Computed values

At the DFT-PBEsol level, Cs₂CuF₆ (space group Fm3̄m) (-3% [111] uniaxial strain) shows a DOS near EF (about ±0.2 eV) of 0.604 states/eV per atom, an electron spin polarization in an energy window around EF of 99.89 % and a largest local magnetic moment (spin contribution) of 0.479 μ_B.
At the DFT-PBEsol level, KBiRu₂O₆ (space group Imm2) (uniaxial ε_[001] = -4.5%, ε⊥ = 0) shows a DOS near EF (about ±0.2 eV) of 0.606 states/eV per atom, an electron spin polarization in an energy window around EF of -8.82 % and a largest local magnetic moment (spin contribution) of 0.915 μ_B.
According to MS2, Li₂IrGa (space group F4̄3m) has a DOS near EF (about ±0.2 eV) of 0.288 states/eV per atom and an avg. Fermi velocity vF of 8.340 10⁵ m/s.
At the DFT-PBEsol level, Fe2PtNi (space group I4/mmm) shows a DOS near EF (about ±0.2 eV) of 0.617 states/eV per atom, an avg. Fermi velocity vF of 4.316 10⁵ m/s, an electron spin polarization in an energy window around EF of -36.74 %, a largest local magnetic moment (spin contribution) of 2.698 μ_B, an unscreened plasma energy averaged over polarisation directions of 5.898 eV and an ωp (basal plane) of 5.917 eV.
According to DFT (LDA), GaVSn₂ (space group R3m) (with the lattice vectors of GaVGe₂) has a DOS near EF (about ±0.2 eV) of 0.699 states/eV per atom and an avg. Fermi velocity vF of 4.404 10⁵ m/s.
According to DFT-PBE, Ta₂NbC₃ (space group I4/mmm) (+1.5% [100]/[001] shear strain) has a DOS near EF (about ±0.2 eV) of 0.286 states/eV per atom, an E(ε) − E(0) of 1.417 meV per atom and a tangential stress of 2.686 GPa.
According to LAK, TaW₂N₃ (space group P6̄m2) has a DOS near EF (about ±0.2 eV) of 0.397 states/eV per atom.
According to DFT-PBEsol, HfTi3Si4 (space group Pm) (+1% biaxial strain in the (001) plane) has a DOS near EF (about ±0.2 eV) of 0.292 states/eV per atom, an E(ε) − E(0) of 2.396 meV per atom and an average of the two in-plane principal stresses (tension taken as positive) of 2.853 GPa.